Crystal	Symmetry	System	Functional	Remark	Work function [eV]	expt.
FeB-type HfSi	-	(100) surface, slab thickness = 10.3 Å	DFT (r2SCAN)	-	2.7	-
fcc Cu	-	(001) surface, slab thickness = 7.2 Å	DFT (PBE)	-	4.5	work function 4.59 eV (fcc, single crystal, (001) face)
Sn2AgCo	Pmn21	(100) surface, slab thickness = 5.8 Å	DFT (PBE)	-	4.2	-
BiSbSe3	-	neutral Bi vacancy in a sheet, 35-atom cell	WC	doubtful	5.6	-
InAlSTe2	-	I substituting for Te (6-fold site) in a sheet, 25% I	DFT (PBE)	doubtful	5.1	-
TaTiGe2Si2	C2	(100) surface, slab thickness = 4.3 Å	rev-vdW-DF2	-	4.6	-
CoSi2	-	thin film exposing the (111) face, slab thickness of about 9 Å	optB88-vdW	-	5.1	-
InBi2SbS2Te4	-	Pb atom occupying a Bi lattice site (site 2 of 2) in a sheet, substitution level 1/4	DFT (PBE)	-	5.4	-
RuO2	P42/mnm	(001) surface, slab thickness = 9.4 Å	DFT (PBEsol)	-	4.5	RuO2 (tetragonal, P42/mnm): work function 5.2 eV
orthorhombic NiSi	Pnma	(001) surface, slab thickness = 8.5 Å	DFT (PBE)	-	4.5	NiSi (Pnma): work function 4.84 eV (approximate value)
ReMoS3Se	Pm	freestanding sheet, layer number N = 1	revPBE	doubtful	4.5	-
WC	P63mc	(11-20) surface, slab thickness = 9.4 Å	DFT (PBE)	-	4.6	WC (P-6m2): work function 3.6 eV (Richardson constant 2.7 A/cm2K2)
Ni2BaAs2	C2/m	(001) surface, slab thickness = 11.7 Å	DFT (r2SCAN)	-	4.2	-
W4Te5Se3	-	sheet	DFT (LDA)	doubtful	4.7	-
TiS2	P-3m1	sheet, 1 layer	PBE+D3(BJ)	doubtful	5.7	-
2H-NbS2	P63/mmc	sheet, 2 layers	DFT (LDA)	-	6.4	-